Computed values

At the CHGNet 0.3.0 (machine-learned potential) level, CsScMnI6 [P312, trigonal] (under biaxial strain of +3% in the (0001) plane, other dimensions fixed) shows an E_strain of 5.958 meV/atom and an average in-plane stress (σ_xx + σ_yy)/2 (tensile > 0) of 0.598 GPa.
At the DFT (PBEsol) level, CuGeF6 [R-3, rhombohedral] shows a net magnetization of 0.12 μB per atom.
At the GW (G0W0@r2SCAN) level, K4CdCl6 (potassium hexachlorocadmate) [R-3c, rhombohedral] (-1.5% (0001) biaxial strain) shows a computed minimum direct band gap of 6.962 eV.
According to GFN1-xTB (tight binding), ordered PbS0.2Se0.4Te0.4 [R3m, rhombohedral] has a cell volume per atom of 27.0 A^3/atom.
According to DFT (PBEsol), SrPtSb2O6 [R3, rhombohedral] has a mass per unit volume of 6.813 g/cm^3, an avg. NN distance r_NN of 2.079 angstrom, a cell parameter a of 5.927 angstrom, a lattice parameter c of 14.96 angstrom and a mean distance d_avg of the 6 nearest atoms from the Pt site of 2.043 angstrom.
According to WC, FePt3Cd2 [P4/mmm, tetragonal] has a net magnetization of 0.60 μB per atom.
At the PBEsol+DMFT level, MgCoCuZn [Pmmm, orthorhombic] shows a highest long-lived on-site d-electron moment in the paramagnetic (PM) phase of 0.340 Bohr magnetons, an instantaneous d-shell moment (maximum over sites) of 1.327 Bohr magnetons and a quasiparticle mass enhancement of 1.572.
At the PET-MAD-S 1.6 (machine-learned potential) level, HgZn5S5Se [P3m1, trigonal] shows a C44 of 22.87 GPa, a Poisson's ratio (Voigt–Reuss–Hill average) of 0.323, a longitudinal sound velocity v_l (polycrystalline) of 4.569 km/s, a polycrystalline transverse sound velocity of 2.336 km/s and a Debye temperature from elastic constants of 281.9 K.
According to r2SCAN+D3(BJ), HfS3 [P21/m] (-1.5% uniaxial strain along [100]) has a cell volume per atom of 20.0 A^3/atom.
According to hybrid DFT (HSE06), Fe5SbAs3 [Imm2, orthorhombic] (shear strain of +4.5% between the [001] and [100] directions) has a D(E) averaged from about 0.2 eV below to about 0.2 eV above E_F of 0.269 states/eV per atom, a degree of spin polarisation around E_F of 2.87 % and a maximum site-projected spin moment of 2.906 Bohr magnetons.
At the N12 level, Sn2CdHgTe4 [P2/m] shows a D(E) averaged from about 0.2 eV below to about 0.2 eV above E_F of 0.268 states/eV per atom.
According to SevenNet-0 (machine-learned potential), Y3PdNiCuGa3 [P-6, hexagonal] (fixed Y3PdNiCuAl3 cell) has a K_0 of 81 GPa.